Q: What does HSE06 ΔSCF on r2SCAN geometries give for S on O's site next to interstitial H in wurtzite ZnO [P63mc] (charge +1, atom: Zn with 3 O at 1.88 to 2.39 Å, 1 S at 2.22 Å and 2 Zn at 2.71 to 2.72 Å, 2.2 Å from the defect) (remark: such values missed their lab check, which had only other elements)?
A: The ΔEB(Zn 2p) relative to the perfect crystal is 1.35 eV.

Q: What does LAK give for YWC2 [Pnma] (r2SCAN structure, axes b < a < c)?
A: The ballistic-limit conductance per cross-sectional area, current crossing the (001) plane is 0.356 ×10¹⁵ S/m², the ballistic-limit conductance per cross-sectional area, current crossing the (100) plane is 0.244 ×10¹⁵ S/m², the ballistic-limit conductance per cross-sectional area, current crossing the (010) plane is 0.403 ×10¹⁵ S/m², the ballistic-limit conductance per cross-sectional area, current crossing the (110) plane is 0.372 ×10¹⁵ S/m², the ballistic-limit conductance per cross-sectional area, current crossing the (101) plane is 0.286 ×10¹⁵ S/m² and the ballistic-limit conductance per cross-sectional area, current crossing the (011) plane is 0.396 ×10¹⁵ S/m².

Task: estimate the rev-vdW-DF2 result for Se_ad on free-standing ML 2H-MoTe₂.
Answer: ground-state charge for electron chemical potential at midgap 0.00 e

Q: What does optB88-vdW//r2SCAN+rVV10 give for the reaction HfI4 → HfI3* + I* on hydroxylated monoclinic ZrO2(-111), with 4.5 bridging OH per nm² (1.33 nm² cell) (remark: not checked against measurements)?
A: The E(adsorbed products) − E(separated reactants) is -2.93 eV.

Task: estimate the transition-state theory on HSE06-D3(BJ)//r2SCAN+rVV10 result for bis(cyclopentadienyl)dimethylhafnium adsorbed on Cu₂O(100) with 5.6 bridging OH/nm² (model of native copper oxide) (1.43 nm² surface unit cell, gas-phase pressure of 10 Pa) (remark: not checked against measurements).
Answer: lg θeq for molecular adsorption at 250 °C, with no reactions considered -3.7

Task: estimate the DFT-r2SCAN result for an In atom (bonded to 5 O; to 6 O without the defect; 2.54 Å from the defect) at an O vacancy (charge 0; the missing O was bonded to 3 In and 1 Zn; nearest metals In at 1.8 Å, Zn at 1.8 Å, In at 2.5 Å, In at 3.1 Å and Zn at 3.6 Å) in amorphous In-Ga-Zn-O (In:Ga:Zn = 4:2:3) (remark: such values missed their lab check, which had only other elements; a learned potential made the glass).
Answer: ¹¹⁵In quadrupolar coupling constant C_Q -159 MHz and asymmetry parameter of the nuclear quadrupole interaction 0.64

Q: What does rev-vdW-DF2 give for the reaction Co(tmeda)* → Co* + tmeda* on Si-terminated CoSi2(111) (tmeda: tetramethylethylenediamine) (remark: this method puts whole depositions too far uphill)?
A: The reaction energy with each species adsorbed separately is 0.13 eV.

Task: estimate the PBE0-D3(BJ)//ωB97X-D3(BJ) result for dissociative electron ionisation of an isolated FeOCl molecule giving neutral FeCl, O⁺ and 2 outgoing electrons (remark: not checked against measurements; a ground state's spin is unsure).
Answer: thermochemical threshold Eth(0 K) 18.27 eV

Task: estimate the r2SCAN+rVV10 result for a substrate-free Hf₀.₅Zr₀.₅O₂ film with a thickness of 6 cation layers, cut parallel to the (100) plane of the polar Pca21 crystal (polar axis: c, ordering: alternate Hf and Zr planes, adsorbate loading per face: 1 HCl per 26 Å²) (remark: not checked against measurements).
Answer: mean cation Bader charge QB in cation layer 1 from the positively polarised surface 2.61 e, mean cation Bader charge QB in cation layer 2 from the positively polarised surface 2.67 e, mean cation Bader charge QB in cation layer 3 from the positively polarised surface 2.67 e, mean cation Bader charge QB in cation layer 4 from the positively polarised surface 2.67 e, mean cation Bader charge QB in cation layer 5 from the positively polarised surface 2.66 e and mean cation Bader charge QB in cation layer 6 from the positively polarised surface 2.61 e

Q: What does r2SCAN+rVV10 give for the removal of one surface atom as W(g) on W(110) + 4.7 Cl/nm² (adsorbed on the bare surface) (0.85 nm² slab cell) (remark: not checked against measurements; an upper bound)?
A: The E_removal (easiest site found, any ligands from the surface) is 9.37 eV.

Task: estimate the r2SCAN+rVV10//rev-vdW-DF2 result for MoO₂Br₂(ads) → MoOBr₂(ads) + O(ads) on Mo(110) at an O precoverage of 10.7 nm⁻² (slab cell with a surface area of 1.12 nm²) (remark: the same calculation in rev-vdW-DF2 missed its lab check on clean surfaces' barriers; the layer rearranges into a higher form than its reference, and a lower one may exist; it may split as it lands; the layer has a lower arrangement that the search missed; the saddle has no imaginary mode on a rigid slab; an earlier saddle may be higher).
Answer: reaction barrier measured from the adsorbed reactant 0.72 eV

Q: What does CCSD(T)//ωB97X-D3(BJ) give for dissociative ionization of gas-phase FeS₂ by electron impact to give FeS⁺ + S + 2e⁻ (remark: not checked against measurements; a ground state's spin is unsure)?
A: The thermochemical threshold Eth(0 K) is 10.73 eV.